hydroxylated α-Al2O3(0001), with 15.3 bridging OH per nm², surface Al atom (bonded to 6 O; 1.2 Å below the surface's top heavy atom; one of 7 alike) by r2SCAN ΔSCF on r2SCAN+rVV10 geometries (remark: its calibration, in a metal, may not carry over) → core-level Al 2p3/2 binding energy (from the vacuum level, calibrated to one measured line) 77.80 eV